DFT results

Task: estimate the rev-vdW-DF2 result for ordered Sn0.5Ge0.5S0.25Se0.75 (space group Pm) (4 + 4 superlattice).
Answer: volume 24.9 Å³/atom

Task: estimate the vdW-DF-cx result for a sheet of AsSbSe2Te (two layers, turned 180°, Se over Se) (remark: doubtful).
Answer: electron affinity 4.98 eV

Task: estimate the r2SCAN result for ordered CoS0.5Se0.5 (space group P-6m2).
Answer: volume 13.4 Å³/atom

Q: What does SevenNet-0+D3(BJ) (machine-learned potential) give for ordered Mg0.25Cd0.25Hg0.5Te (space group Pc) (2 + 2 superlattice)?
A: The volume is 34.6 Å³/atom.

Task: estimate the LAK result for AlCNi3 (space group Pm-3m).
Answer: density of states within about 0.4 eV of the Fermi level 0.427 states/eV per atom

Task: estimate the PET-OMAD-S (machine-learned potential) result for ZrTaW (space group Imma).
Answer: formation energy 0.33 eV/atom

Task: estimate the PBE+D3 result for a nanosheet of Bi2Te2Se (two layers, turned 180°, Te over Te).
Answer: ionization potential 5.27 eV

Task: estimate the PET-OMat-S (machine-learned potential) result for MoWN2 (space group P-3m1) (3 + 3 superlattice).
Answer: formation energy -0.38 eV/atom

Q: What does PET-MAD-S 1.6 (machine-learned potential) give for LuSbPNF2 (space group Pm) (2 + 2 superlattice)?
A: The shear modulus (Hill average) is 17.96 GPa, the Young's modulus (Hill average) is 49.00 GPa, the Poisson's ratio (Hill average) is 0.364, the longitudinal speed of sound in a polycrystal is 3.788 km/s, the transverse speed of sound in a polycrystal is 1.752 km/s and the elastic Debye temperature is 224.4 K.

Task: estimate the r2SCAN+D3(BJ) result for ordered Mo0.5W0.5SSe0.75Te0.25 (space group Pm) (2 + 2 superlattice).
Answer: hole mass (harmonic mean over directions) 0.907 m_e

Task: estimate the r2SCAN result for TaNb5N6 (space group P-62m).
Answer: formation energy -1.34 eV/atom

Task: estimate the r2SCAN result for cubic Laves phase CaAl2.
Answer: density of states within about 0.4 eV of the Fermi level 0.444 states/eV per atom

Task: estimate the HSE06@PBE result for Li2TeO3 (space group Cc).
Answer: calculated band gap 3.83 eV

Q: What does GLLB-SC give for ordered Al0.5Ga0.5P (space group P-4m2) (3 + 3 superlattice)?
A: The electron effective mass is 0.37 m_e.

Q: What does r2SCAN give for ordered Hf0.25Zr0.25Ti0.5N (space group Cm) (1 + 1 superlattice)?
A: The density of states within about 0.4 eV of the Fermi level is 0.389 states/eV per atom.

Q: What does PBE give for LaCeCu2Sn2 (space group P-6m2) (2 + 2 superlattice) (remark: doubtful: the average over energy may be far from the value at the Fermi level itself, and can even change the other way)?
A: The density of states within about 0.4 eV of the Fermi level is 1.254 states/eV per atom and the spin polarisation near the Fermi level is 47.36 %.